Calculated properties

Sn2HfTe6 in C2/m by HSE03+SOC → calculated band gap Eg 0.00 eV